Computed values

AuCu2Ag in P4/mmm | EAM (force field) | elastic stiffness constant C44: 61.66 GPa | isotropic Poisson ratio (VRH): 0.396 | vL (polycrystal): 3.646 km/s | polycrystalline transverse sound velocity: 1.515 km/s | Debye temperature derived from elastic moduli: 208.8 K
tellurium tetraiodide in I4_1/amd, -2.4% equibiaxial strain in (001) | SevenNet-0+D3(BJ) (machine-learned potential) | volume per atom: 40 Å^3/atom
Ta4SnC2Te in P-6m2 | MS2 (remark: doubtful: it includes the strain energy of another functional's geometry) | enthalpy of formation: -0.3 eV/atom
Ca2ReRh3 in R-3m | DFT (PBEsol) | enthalpy of formation: -0.3 eV/atom
lead(II) sulfide in R3m | DFT (r2SCAN) | harmonic average of the effective mass of holes over crystal directions: 0.609 mₑ; vs measured: PbS (Fm-3m): hole mass = 0.1 m_e
Ge3SbO4F3 in P1 | DFT (PBEsol) | electron band mass: 2.75 mₑ
HfCd in P4/nmm, same cell size and shape as HfAg | SevenNet-l3i5 (machine-learned potential) | elastic stiffness constant C11: 137.7 GPa | elastic stiffness constant C12: 139.4 GPa | elastic stiffness constant C13: 147.5 GPa | elastic stiffness constant C33: 169.0 GPa | elastic stiffness constant C44: 67.58 GPa
Hf2NbMo3 in R-3m, +2% biaxial strain in the (0001) plane | DFT (r2SCAN) | volume per atom: 19 Å^3/atom
VTi2Si3C6 in P3m1, +2% uniaxial strain along [11-20], other dimensions held | hybrid DFT (HSE06) | computed bandgap: 0.0 eV
WAu4 in I4/mmm | DFT (r2SCAN) | enthalpy of formation: 0.2 eV/atom
Ni9AlSn2 in P4/mmm | N12 | computed bandgap: 0.0 eV
Rh3Zn2Sb in P-3m1, uniaxial [11-20] strain of -0.8% | DFT (r2SCAN) (remark: doubtful: the k-mesh, or the interpolation on it, may be too coarse) | E_strain: -0.538 meV atom⁻¹ | applied uniaxial stress (σ > 0 for tension): 0.924 GPa
W2VSe4Te2 in P3m1, -1% equibiaxial strain in (0001) | HSE06+D3(BJ) | largest local magnetic moment (spin contribution): 1.419 μ_B
barium aluminum niobate in Fm-3m, +2% equibiaxial strain in (111) | DFT (PBEsol) (remark: doubtful: the result may have an error that comes from the set-up or the analysis) | electron band mass: 1.00 mₑ
La3CuZrS7 in P6_3, +2.4% equibiaxial strain in (10-10) | hybrid DFT (HSE06) | electron band mass: 0.92 mₑ
Sb4Al3P6As in R3m | PET-OMat-S (machine-learned potential) | volume per atom: 28 Å^3/atom
Cs3NaSe4 in Immm | DFT (PBEsol) (remark: without LO-TO splitting) | highest-frequency Γ mode without LO–TO splitting: 270 cm⁻¹
Ta5Ir4Pd in P4/mmm | PET-MAD-S 1.6 (machine-learned potential) | softest optical mode frequency at q = 0 (negative if unstable): 36.91 cm⁻¹
C12H16NiO2S8 in P-1 | rVV10 (remark: doubtful) | harmonic average of the effective mass of holes over crystal directions: 1.744 mₑ
Lu2Cu2S5 in P4_2/m | DFT (PBEsol) | density ρ: 6.256 g/cm^3 | mean nearest-neighbour distance: 2.408 Å | unit-cell edge length a: 7.294 Å | c-axis length: 6.359 Å | ⟨dNN⟩ (Lu site, 8-fold coordination): 2.800 Å
La2Y4Li5Cu in I4/mmm | SevenNet-l3i5 (machine-learned potential) | volume per atom: 26 Å^3/atom
Ti5AgIn4 in P4/mmm | SOGGA | electronic density of states near the Fermi level (within about 0.2 eV): 0.860 states/eV per atom
Cu5Zn4Sn in P4/mmm | BEEF-vdW (remark: doubtful: it includes the strain energy of another functional's geometry) | enthalpy of formation: 0.0 eV/atom
Mg3SnSi2O8 in C2/m | BEEF-vdW | reflectance R at λ = 589 nm: 11.80 % | n(589 nm): 2.047 | optical constant k at λ = 589 nm: 0.000 | n(193 nm): 1.814 | optical constant k at λ = 193 nm: 0.468
CdPtPd2 in P4/mmm | hybrid DFT (HSE06) | computed bandgap: 0.0 eV
Sc6TaO12 in R-3 | DFT (r2SCAN) | enthalpy of formation: -3.6 eV/atom
Cs2Zn2BiP in P-6m2 | SevenNet-0 (machine-learned potential) | G_VRH: 5.80 GPa | VRH-averaged elastic modulus E: 15.93 GPa | elastic stiffness constant C11: 42.33 GPa | elastic stiffness constant C12: 36.28 GPa | elastic stiffness constant C13: 7.34 GPa | elastic stiffness constant C33: 24.06 GPa
NpPt2Ge2 in I4/mmm | LDA+SOC (remark: not the ground state) | net spin moment: 0.7 μB per atom
C4H3OsO4P in Cc | r2SCAN+D3(BJ) (remark: doubtful) | harmonic average of the effective mass of holes over crystal directions: 7.380 mₑ
Ca3Cu2Hg2P4 in P-3m1 | BEEF-vdW | elastic stiffness constant C33: 77.40 GPa | elastic stiffness constant C44: 24.12 GPa | isotropic Poisson ratio (VRH): 0.256 | vL (polycrystal): 4.264 km/s | polycrystalline transverse sound velocity: 2.441 km/s | Debye temperature derived from elastic moduli: 292.4 K
Zr2VCu3 in P4/mmm | DFT (r2SCAN) | volume per atom: 16 Å^3/atom
Pt3ZrO in Pm-3m | vdW-DF2 | G_VRH: 26.85 GPa | VRH-averaged elastic modulus E: 75.83 GPa | elastic stiffness constant C11: 250.9 GPa | elastic stiffness constant C12: 89.90 GPa | elastic stiffness constant C44: 10.05 GPa | isotropic Poisson ratio (VRH): 0.412